Within PBEsol on r2SCAN+rVV10 geometries, a freestanding ZrO₂ membrane with (1̄11) faces and 6 cation layers, derived from the monoclinic P21/c polymorph (2 H₂O per side, doping 2 Gd_Zr and 1 V_O per 44 Å² cell, dopants in the top cation layer) (remark: the same calculation in r2SCAN+rVV10 missed its lab check) is found to have an E_seg vs. mid-film position (negative = favourable) of -0.839 eV per Gd.